Computed values

cubic Li2CoGe in No. 216 (nonmagnetic calculation) was studied in r2SCAN, where its V/N equals 11.8 A^3/atom.
orthorhombic RuRh4Ga2As in No. 55 was studied in r2SCAN, where its V/N equals 13.8 A^3/atom.